First-principles data

[HISS] an O vacancy near the interface of orthorhombic HfO2(100) on amorphous Al2O3, 3.9 Å into the amorphous Al2O3 from interface 2, at a site bonded to 3 Al (remark: one site in one model; a metastable level in HSE06; the same calculation in HSE06 missed its lab check): (+1/0) charge transition level above the VBM of orthorhombic HfO2 = 4.23 eV
[PBEsol on HSE06 geometries] wurtzite AlN in P63mc, Ge on Al's site next to Ge on Al's site, charge +1, spin 1/2, about Cs symmetry, nucleus: Al with 4 N at 1.87 to 1.89 Å, 3.17 Å from the atom with the most spin, mean of 2 alike (remark: this charge is never the stable one; the isotropic part lacks core polarization): a_iso(²⁷Al) = -6.25 MHz, ²⁷Al anisotropic hyperfine constant b (A∥ = a + 2b) = -0.37 MHz
[HSE06] substitutional nitrogen (N_O) near the interface in an amorphous Al2O3-on-InGaZn4O7 stack, both layers amorphous, 2.2 Å into the amorphous InGaZn4O7 from interface 1, at a site bonded to 4 Zn, Fermi level at the VBM of amorphous InGaZn4O7, against N2 molecules and O2 molecules (remark: one site in one model; not checked against measurements): formation energy of the defect with charge q = +1 = 4.03 eV, formation energy of the defect with charge q = 0 = 4.71 eV, formation energy of the defect with charge q = -1 = 6.47 eV
[r2SCAN+rVV10] a shorted capacitor of polar (Pca21) Hf0.5Zr0.5O2 (001) between N-ended WN(0001) electrodes, 8 cation planes thick, ordered alloy, NiAs-type WN strained to fit the film, abrupt single-domain model, polarization counted from cubic fluorite (remark: the same calculation in HSE06 missed its lab check; the electrode is strained by up to 7.2%; the relaxation didn't fully converge; an electrode reconstructed): electron injection barrier at the electrode from which the polarization points away = 1.19 eV, φ_Bn at the interface where P points from the film into the electrode = 3.14 eV, hole injection barrier at the electrode to which the polarization points = 1.51 eV
[HSE06 + one-dimensional multiphonon theory] rhombohedral AlLaO3 in R-3c, No. 167, Cu replacing Al (Cu_Al), spin magnetic moments of 1 and 2 μB in charge states +1 and 0, respectively (remark: from an extrapolated curve; such values missed their lab check badly, and real capture can be far faster): direct NMP hole capture cross section, 300 K, charge state 0 = 5.7e-17 cm², direct NMP hole capture cross section, 150 K, charge state 0 = 2.3e-17 cm², direct NMP hole capture cross section, 450 K, charge state 0 = 1.1e-16 cm², hole capture coefficient C_p at 300 K by direct multiphonon capture, initial charge state 0 = 4.1e-10 cm³/s, activation energy of the hole capture cross section near 300 K for charge state 0 = 0.04 eV
[r2SCAN on HSE06 geometries] cubic In2O3, As replacing O (As_O), +2 charge state, S = 1/2, symmetry close to C1 (remark: this charge is never the stable one): integrated spin density summed over all As sites = 0.56 electrons, integrated spin density summed over all In sites = 0.08 electrons, integrated spin density summed over all O sites = 0.36 electrons
[r2SCAN+rVV10] lone gallium adatom on monolayer MoSe2 (remark: this method missed its lab check on metal adatoms; may depend on the cell and k-mesh): energy change on adsorbing an isolated atom on the surface (negative if bound) = -1.224 eV
[r2SCAN-D4/SMD//B3LYP-D4] HF2⁻-mediated Al–N bond scission in the AlN model cluster AlCl2(H2O)-NHAl(OH)2(H2O) in water, 3 additional explicit water molecules, 1 M etchant, pathway in which the metal first binds the incoming group (remark: this method missed its lab check; includes the metal's uptake of water; the metal may hold too few waters; forms with a further bridge, which can be much lower, were left out): ΔG of the product complex vs. separated reactants (25 °C) = -113.7 kJ mol⁻¹
[LAK with a full core hole on r2SCAN geometries] amorphous 3:2:1 indium-gallium-zinc oxide, O atom (neighbours Ga at 1.84 Å (which has 4 O), Ga at 1.92 Å (5 O), In at 2.08 Å (6 O)), quenched sample no. 3, free of defects, convolved with a 1 eV broadening function, energies calibrated on the observed peak of ZnO (remark: not checked against measurements; a learned potential made the glass): O K-edge absorption cross section at the 1st of 4 peaks = 0.87 Mb, O K-edge XAS intensity at the top of peak 2 of 4 (as a cross section) = 0.80 Mb, O K-edge XANES intensity at the top of peak 3 of 4 (as a cross section) = 0.81 Mb, peak absorption cross section σ_peak at the oxygen K edge (4th peak out of 4) = 0.61 Mb
[r2SCAN+rVV10//rev-vdW-DF2] RhCl2* dissociation to RhCl* + Cl* at the (100) surface of rhodium (remark: the same calculation in rev-vdW-DF2 missed its lab check): activation energy from the adsorbed reactant = 0.24 eV
[r2SCAN on HSE06 geometries] zinc-blende GaAs in F-43m, Sn on As's site, charge 0, spin 1/2, about C1 symmetry, nucleus: As with 4 Ga at 2.43 to 2.46 Å, 4.09 Å from the atom with the most spin (remark: probably depends on the cell's size; sensitive to the k-mesh; the isotropic part lacks core polarization; in a test radical the isotropic part was over 25% off the all-electron value): ⁷⁵As isotropic hyperfine coupling constant a_iso = 9.76 MHz, ⁷⁵As anisotropic HFCC (A∥ − A_iso)/2 = 10.7 MHz
[ωB97M-V/C-PCM//B3LYP-D4] aqueous oxidation of the Si-H bond of SiH-H on an edge of a ten-atom cage cut from silicon and capped with H, as on a (100) face (a cluster model of silicon) by H2O2 with F⁻, stepwise oxidation mechanism, with 3 additional explicit waters, etchant as a preformed complex at 1 M (remark: this method missed its lab check): effective activation Gibbs energy at 25 °C (maximum rise above the lowest preceding minimum, reactants included) = 122.5 kJ mol⁻¹, decadic logarithm of the Eyring–Polanyi rate per bond in s⁻¹ at 25 °C with the pre-formed etchant complex at 1 mol dm⁻³ = -8.7